baddeleyite (ZrO2), Ni(i) defect by DD-RSH-CAM (remark: a lower state may be missing; a further charge may be stable; this method missed its lab check) => lower limit of the stable charge states 0.00 e